First-principles data

r2SCAN+U predicts that MgFeAlO4 [P4_122] has a distance to the next valence band of its spin of 0.02 eV.

r2SCAN+rVV10 gives KHg2SeBr8 [P-1] a distance to the next valence band of its spin of 0.42 eV.

r2SCAN+U+rVV10 predicts that Cs3TlFe2Cl8 [C2] has a distance to the next valence band of its spin of 0.73 eV.

r2SCAN+U gives PrCoIrO6 [P312] a distance to the next valence band of its spin of 0.07 eV.

DFT (r2SCAN) gives K3Sr2RhO6 [C2/m] a distance to the next valence band of its spin of 0.31 eV.

DFT (r2SCAN) predicts that BaCu(SO4)2 [P-1] has a distance to the next valence band of its spin of 0.51 eV.

r2SCAN+U gives InUCl6 [R-3] a distance to the next valence band of its spin of 0.00 eV.

r2SCAN+rVV10 predicts that MnInAlSe4 [I-4] has a distance to the next valence band of its spin of 0.06 eV.

r2SCAN+U gives AuCrO2 [R-3m] a distance to the next valence band of its spin of 0.07 eV.

DFT (r2SCAN) gives PbPdIrO6 [P-31c] a distance to the next valence band of its spin of 0.56 eV.

r2SCAN+U predicts that Sr2AlMoO6 [I4/mmm] has a distance to the next valence band of its spin of 1.41 eV.

r2SCAN+rVV10 predicts that TlUH2F8 [P-1] has a distance to the next valence band of its spin of 1.64 eV and a distance to the valence top of the other spin of 1.64 eV.